With r²SCAN+rVV10, we obtain for Cl/In0.5Ga0.5As(110) with 2.7 Cl atoms nm⁻² adsorbed on the originally clean surface (A = 1.46 nm² per surface cell) (remark: a rebuilt layer, which a real surface needn't reach; from a provisional projection; the alloy is an ordered stand-in) an initial mean ICOHP of intact In–As backbonds, surface In later bonded to 1 added Cl of -4.23 eV and a mean ICOHP per intact In–As back bond in the modified surface, surface In carrying 1 added Cl of -4.60 eV.